- reaction Rh(Me-amd)(CO)2* → Rh(CH3NC(CH3)NCH2)(CO)2* + H* on Rh(111), Me-amd: N,N'-dimethylacetamidinate: RPBE//rev-vdW-DF2 (remark: a ligand is bound by another atom than usual) activation energy (E$_{a}$) relative to the adsorbed reactant state 0.42 eV
- CH$_{3}$OH* dissociation to CH$_{2}$OH* + H* on CO/Mo(110) with 12.5 CO species/nm², 1.12 nm² of surface per periodic cell: r²SCAN+rVV10//rev-vdW-DF2 (remark: the same calculation in rev-vdW-DF2 missed its lab check on clean surfaces' barriers) activation energy (E$_{a}$) relative to the adsorbed reactant state 1.05 eV, reverse barrier height, E$_{b}$,rev, from products at infinite separation on the surface 0.99 eV, E$_{TS}$ − E(gas-phase reactant) 0.11 eV, E$_{TS}$(covered) − E$_{TS}$(clean), both relative to the gas phase 0.36 eV